* NbPdAu2 (space group P4/mmm, tetragonal): r²SCAN reflectivity at 450 nm 58 %, reflectivity at 550 nm 57 %, reflectivity at 633 nm 66 %, reflectivity at 650 nm 67 %
* RhBiSb (space group P2_1/c, monoclinic): r²SCAN reflectivity at 450 nm 58 %, reflectivity at 550 nm 55 %, reflectivity at 633 nm 53 %, reflectivity at 650 nm 52 %
* Ni2CuGa (space group P4/mmm, tetragonal): r²SCAN reflectivity at 450 nm 55 %, reflectivity at 550 nm 58 %, reflectivity at 633 nm 62 %, reflectivity at 650 nm 63 %
* NaLuCu2P2 (space group P-3m1, trigonal): r²SCAN reflectivity at 450 nm 36 %, reflectivity at 550 nm 47 %, reflectivity at 633 nm 44 %, reflectivity at 650 nm 43 %
* Sc2ZrAg (space group P4/mmm, tetragonal): r²SCAN reflectivity at 450 nm 52 %, reflectivity at 550 nm 57 %, reflectivity at 633 nm 59 %, reflectivity at 650 nm 59 %
* ordered LaTe0.5S0.5 (space group R-3m, rhombohedral): r2SCAN+rVV10 reflectivity at 450 nm 18 %, reflectivity at 550 nm 16 %, reflectivity at 633 nm 37 %, reflectivity at 650 nm 44 %
* spinel CuRh2S4: r²SCAN reflectivity at 450 nm 47 %, reflectivity at 550 nm 41 %, reflectivity at 633 nm 41 %, reflectivity at 650 nm 41 %
* Ta4NiAl (space group P4/mcc): r²SCAN reflectivity at 450 nm 51 %, reflectivity at 550 nm 54 %, reflectivity at 633 nm 58 %, reflectivity at 650 nm 59 %
* Ca3AlN (space group Pm-3m, cubic): r²SCAN reflectivity at 450 nm 18 %, reflectivity at 550 nm 21 %, reflectivity at 633 nm 29 %, reflectivity at 650 nm 29 %
* SrCaPdZn (space group R3m, rhombohedral): r2SCAN+rVV10 reflectivity at 450 nm 52 %, reflectivity at 550 nm 63 %, reflectivity at 633 nm 70 %, reflectivity at 650 nm 70 %
* CaNi6Zn6 (space group Immm, orthorhombic): r²SCAN reflectivity at 450 nm 50 %, reflectivity at 550 nm 59 %, reflectivity at 633 nm 64 %, reflectivity at 650 nm 66 %
* Mg3Ni4Ge4 (space group Immm, orthorhombic): r²SCAN reflectivity at 450 nm 48 %, reflectivity at 550 nm 55 %, reflectivity at 633 nm 53 %, reflectivity at 650 nm 53 %
* YNb2Fe2 (space group I4/mmm, tetragonal): r²SCAN reflectivity at 450 nm 56 %, reflectivity at 550 nm 56 %, reflectivity at 633 nm 54 %, reflectivity at 650 nm 54 %
* V4WRu (space group Cmmm, orthorhombic): r²SCAN reflectivity at 450 nm 58 %, reflectivity at 550 nm 64 %, reflectivity at 633 nm 62 %, reflectivity at 650 nm 61 %
* YbCuSi (space group P6_3/mmc, hexagonal): r²SCAN reflectivity at 450 nm 58 %, reflectivity at 550 nm 67 %, reflectivity at 633 nm 72 %, reflectivity at 650 nm 73 %
* RhIr2Ga4 (space group I4/mmm): r²SCAN reflectivity at 450 nm 55 %, reflectivity at 550 nm 53 %, reflectivity at 633 nm 50 %, reflectivity at 650 nm 49 %
* CaYNiO4 (space group I4mm, tetragonal): r2SCAN+U reflectivity at 450 nm 14 %, reflectivity at 550 nm 9 %, reflectivity at 633 nm 14 %, reflectivity at 650 nm 18 %
* Nb2Pd9Pt (space group P4/mmm, tetragonal): r²SCAN reflectivity at 450 nm 63 %, reflectivity at 550 nm 63 %, reflectivity at 633 nm 65 %, reflectivity at 650 nm 65 %
* Ti4CSe5 (space group C2/m, monoclinic): r²SCAN reflectivity at 450 nm 32 %, reflectivity at 550 nm 38 %, reflectivity at 633 nm 46 %, reflectivity at 650 nm 47 %
* YPd4Sn (space group Pbam, orthorhombic): r²SCAN reflectivity at 450 nm 50 %, reflectivity at 550 nm 52 %, reflectivity at 633 nm 57 %, reflectivity at 650 nm 58 %
* Ca3Au2Pb3 (space group P-62m, hexagonal): r²SCAN reflectivity at 450 nm 52 %, reflectivity at 550 nm 65 %, reflectivity at 633 nm 76 %, reflectivity at 650 nm 76 %
* Au4Sb (space group I4/m, tetragonal): r²SCAN reflectivity at 450 nm 65 %, reflectivity at 550 nm 70 %, reflectivity at 633 nm 72 %, reflectivity at 650 nm 72 %
* Hf2TaAg (space group P4/mmm, tetragonal): r²SCAN reflectivity at 450 nm 57 %, reflectivity at 550 nm 63 %, reflectivity at 633 nm 66 %, reflectivity at 650 nm 66 %
* ordered In0.5Ga3.5Sn (space group Cmmm, orthorhombic): r²SCAN reflectivity at 450 nm 79 %, reflectivity at 550 nm 82 %, reflectivity at 633 nm 82 %, reflectivity at 650 nm 82 %
* CaRu4P3 (space group P4/mmm, tetragonal): r²SCAN reflectivity at 450 nm 48 %, reflectivity at 550 nm 39 %, reflectivity at 633 nm 41 %, reflectivity at 650 nm 43 %
* SnSbSe3 (space group R3m): r2SCAN+rVV10 reflectivity at 450 nm 49 %, reflectivity at 550 nm 50 %, reflectivity at 633 nm 50 %, reflectivity at 650 nm 49 %
* Rh5SnP (space group P4/mmm): r²SCAN reflectivity at 450 nm 60 %, reflectivity at 550 nm 59 %, reflectivity at 633 nm 53 %, reflectivity at 650 nm 53 %
* Mg5Pt4Ga (space group P4/mmm, tetragonal): r²SCAN reflectivity at 450 nm 68 %, reflectivity at 550 nm 77 %, reflectivity at 633 nm 79 %, reflectivity at 650 nm 79 %
* Ni3Al15Ge4 (space group Im-3m, cubic): r²SCAN reflectivity at 450 nm 64 %, reflectivity at 550 nm 63 %, reflectivity at 633 nm 65 %, reflectivity at 650 nm 64 %
* Ho2Rh3Ge5 (space group Ibam): r²SCAN reflectivity at 450 nm 43 %, reflectivity at 550 nm 43 %, reflectivity at 633 nm 45 %, reflectivity at 650 nm 45 %
* BaAu2Zn3 (space group C2/m): r²SCAN reflectivity at 450 nm 62 %, reflectivity at 550 nm 69 %, reflectivity at 633 nm 70 %, reflectivity at 650 nm 71 %
* Zr2Ni3Ge (space group P6_3/mmc, hexagonal): r²SCAN reflectivity at 450 nm 54 %, reflectivity at 550 nm 58 %, reflectivity at 633 nm 59 %, reflectivity at 650 nm 59 %